Calculated properties

Within WC, TiAuZn$_{2}$ [P4/mmm, No. 123] is found to have a density of states within about 0.2 eV of the Fermi level of 0.931 states/eV per atom and a mean Fermi velocity of 3.642 10⁵ m/s.
Within GGA-PBEsol, TiAgZn [P-6m2] (on the lattice of HfAgZn) is found to have a density of states within about 0.2 eV of the Fermi level of 0.877 states/eV per atom and a mean Fermi velocity of 3.009 10⁵ m/s.
Within HSE, IrRh$_{5}$Ni$_{3}$ [P31m, No. 157] is found to have a density of states within about 0.2 eV of the Fermi level of 0.462 states/eV per atom, a spin polarisation near the Fermi level of 28.15 % and a largest spin moment on one atom of 1.322 μB.
Ni$_{2}$Co$_{3}$Pd [P$\bar{6}$m2, No. 187] was studied in LDA+SOC, where its density of states within about 0.2 eV of the Fermi level equals 1.121 states/eV per atom, its largest spin moment on one atom equals 1.721 μB and its largest orbital moment on one atom, in size equals 0.079 μB.
Within WC, WRuNi$_{2}$ [P4/mmm, No. 123] is found to have a density of states within about 0.2 eV of the Fermi level of 0.712 states/eV per atom and an energy relative to the I-4m2 structure of 8.35 meV/atom.
PdInSn [F$\bar{4}$3m, No. 216] was studied in HSE03, where its density of states within about 0.2 eV of the Fermi level equals 0.310 states/eV per atom, its mean Fermi velocity equals 11.81 10⁵ m/s, its shear modulus (Hill average) equals 28.64 GPa, its Young's modulus (Hill average) equals 76.98 GPa, its elastic constant C11 equals 117.6 GPa and its elastic constant C12 equals 64.54 GPa.
Within HSE03, SrAu$_{2}$In$_{5}$ [C2/m, No. 12] is found to have a density of states within about 0.2 eV of the Fermi level of 0.314 states/eV per atom.
Within OFR2, D023 Pd$_{3}$In (+2% biaxial strain in the (100) plane, other dimensions held) (remark: doubtful: the average over energy may be far from the value at the Fermi level itself, and can even change the other way) is found to have a density of states within about 0.2 eV of the Fermi level of 0.454 states/eV per atom.
Within r²SCAN+rVV10, NiCuZnAl [F$\bar{4}$3m, No. 216] (on the lattice of PdCuZnAl) is found to have a density of states within about 0.2 eV of the Fermi level of 0.346 states/eV per atom, a mean Fermi velocity of 9.134 10⁵ m/s and a largest spin moment on one atom of 0.000 μB.
PdAl [Pm$\bar{3}$m, No. 221] (on the lattice of PdCu) was studied in r²SCAN, where its density of states within about 0.2 eV of the Fermi level equals 0.288 states/eV per atom and its mean Fermi velocity equals 11.12 10⁵ m/s.
WAl$_{3}$ [P4/mmm, No. 123] was studied in HISS (remark: doubtful), where its density of states within about 0.2 eV of the Fermi level equals 0.284 states/eV per atom and its mean Fermi velocity equals 7.651 10⁵ m/s.
Within r²SCAN+rVV10, NiAl2 [P21/m] is found to have a density of states within about 0.2 eV of the Fermi level of 0.429 states/eV per atom, a Drude plasma energy (mean over directions) of 4.532 eV and a resistivity times mean free path, ρλ (mean over directions) of 12.79 10⁻¹⁶ Ω m².
W$_{3}$Si$_{2}$ [P4/mbm, No. 127] was studied in LDA, where its density of states within about 0.2 eV of the Fermi level equals 0.497 states/eV per atom.
MgZrZn [P4/nmm, No. 129] was studied in r²SCAN+SOC, where its density of states within about 0.2 eV of the Fermi level equals 0.522 states/eV per atom.
Mn$_{2}$Fe$_{2}$Ni [I4mm, No. 107] was studied in r²SCAN+rVV10, where its density of states within about 0.2 eV of the Fermi level equals 0.587 states/eV per atom, its spin polarisation near the Fermi level equals -52.15 % and its largest spin moment on one atom equals 3.853 μB.
LaNiSn [P6$_{3}$/mmc, No. 194] was studied in WC, where its density of states within about 0.2 eV of the Fermi level equals 1.086 states/eV per atom.
ZrCu$_{5}$P [P4/mmm, No. 123] was studied in r²SCAN+SOC, where its density of states within about 0.2 eV of the Fermi level equals 0.638 states/eV per atom.
Within GGA-PBEsol, Cu$_{3}$In$_{2}$ [P$\bar{3}$m1, No. 164] is found to have a density of states within about 0.2 eV of the Fermi level of 0.239 states/eV per atom, a Drude plasma energy (mean over directions) of 6.888 eV, a Drude plasma energy (in the basal plane) of 7.160 eV, a Drude plasma energy (along c) of 6.309 eV, a resistivity times mean free path, ρλ (mean over directions) of 11.65 10⁻¹⁶ Ω m² and a resistivity times mean free path, ρλ (in the basal plane) of 10.78 10⁻¹⁶ Ω m².
ZrTi$_{3}$C$_{4}$ [Cmmm, No. 65] was studied in HSE, where its density of states within about 0.2 eV of the Fermi level equals 0.095 states/eV per atom.
Sc$_{2}$OS [R$\bar{3}$m, No. 166] was studied in r²SCAN, where its density of states within about 0.2 eV of the Fermi level equals 0.194 states/eV per atom and its mean Fermi velocity equals 2.668 10⁵ m/s.
Within r²SCAN, TaMo$_{2}$S$_{5}$Se [P3m1, No. 156] is found to have a density of states within about 0.2 eV of the Fermi level of 0.266 states/eV per atom.
Within WC, Yb2O2Se [P-3m1] is found to have a density of states within about 0.2 eV of the Fermi level of 3.552 states/eV per atom.
Within GGA-PBEsol, Sc$_{2}$TiGeN [P4/mmm, No. 123] is found to have a density of states within about 0.2 eV of the Fermi level of 0.834 states/eV per atom, a shear modulus (Hill average) of 76.39 GPa, a Young's modulus (Hill average) of 193.3 GPa, an elastic constant C11 of 248.3 GPa, an elastic constant C12 of 56.28 GPa and an elastic constant C13 of 81.24 GPa.
Within WC, TaPd$_{2}$ [Immm, No. 71] (-2.25% biaxial strain in the (100) plane, other dimensions held) is found to have a density of states within about 0.2 eV of the Fermi level of 0.561 states/eV per atom and a mean Fermi velocity of 5.199 10⁵ m/s.